Computed values

When a neutral Ir-on-Sc antisite (next to 6 Ag, 2 Ir and 6 Sc) in Sc6IrAg5 (space group Immm) (24-atom cell) is calculated with DFT-PBEsol, the density of states within about 0.4 eV of the Fermi energy is 0.699 states/eV per atom.
We ran r2SCAN+SOC on Al substituting for In (5-fold site) in In3GeO6 (space group Cmc21) (1 in 12) and found that its density of states within about 0.4 eV of the Fermi energy is 0.107 states/eV per atom.